Simulation summary

Within r2SCAN+U, 6H-BaCrO3 (P63/mmc) (remark: metallic, and in good metals electrons carry most of the heat) is found to have a bulk over shear modulus of 1.88, a longitudinal sound speed of 6.37 km/s, a transverse sound speed of 3.55 km/s, a mean sound speed of 3.96 km/s, a Debye temperature of 507 K and a minimum lattice thermal conductivity of 1.4 W/(m K).

orthorhombic ZnMg<sub>2</sub>Sr (Cmcm) was studied in r2SCAN (remark: metallic, and in good metals electrons carry most of the heat), where its bulk over shear modulus equals 1.97, its longitudinal sound speed equals 4.07 km/s, its transverse sound speed equals 2.24 km/s, its mean sound speed equals 2.50 km/s, its Debye temperature equals 249 K and its minimum lattice thermal conductivity equals 0.53 W/(m K).